DFT results

Ta6W5Co [Immm]; PBEsol (remark: without LO-TO splitting); highest optical phonon frequency at Γ: 207 cm-1
Au6Cu2Zn [Fmmm]; PBEsol (remark: without LO-TO splitting); highest optical phonon frequency at Γ: 194 cm-1
HgZnSSe [R3m], (0001)-plane biaxial strain: +1.5%; LDA (remark: without LO-TO splitting); highest optical phonon frequency at Γ: 275 cm-1
Zr3NbFe2 [P4/mmm]; HSE06 (remark: without LO-TO splitting); highest optical phonon frequency at Γ: 263 cm-1
Ag4CuAuNb2Te8 [I-4m2]; PET-OMat-S (machine-learned potential) (remark: without LO-TO splitting); highest optical phonon frequency at Γ: 240 cm-1
AuAlSnSe4 [I-4]; MACE-MPA-0 (machine-learned potential) (remark: without LO-TO splitting); highest optical phonon frequency at Γ: 315 cm-1
Ag6Sn [R-3m]; GFN1-xTB (tight binding) (remark: without LO-TO splitting); highest optical phonon frequency at Γ: 168 cm-1
HgZnS2 [P63mc]; Stillinger-Weber (force field) (remark: without LO-TO splitting); highest optical phonon frequency at Γ: 450 cm-1
Lu3ZrRu4 [C2/m]; PBEsol (remark: without LO-TO splitting); highest optical phonon frequency at Γ: 197 cm-1
LaCdSbS [R-3m]; MACE-MPA-0 (machine-learned potential) (remark: without LO-TO splitting); highest optical phonon frequency at Γ: 214 cm-1
AgIn2Cl7 [R-3m]; SevenNet-0 (machine-learned potential) (remark: without LO-TO splitting); highest optical phonon frequency at Γ: 284 cm-1
MgSc2SiSe6 [R-3]; SevenNet-l3i5 (machine-learned potential) (remark: without LO-TO splitting); highest optical phonon frequency at Γ: 309 cm-1